DFT-r2SCAN run on Al-doped Si3Ge (P-4m2, 1.5×10²¹ cm⁻³, 12.5% of Ge sites substituted), ordered alloy, periodic array of neutral dopants, at the undoped r2SCAN lattice, no spin-orbit coupling (remark: not checked against measurements) finished: shift on doping of the lowest level into which the conduction band edge splits = 0.128 eV, spectral weight of the lowest level into which the conduction band edge splits = 90 %, shift on doping of the second-lowest level into which the conduction band edge splits = 0.436 eV, spectral weight of the second-lowest level into which the conduction band edge splits = 7 %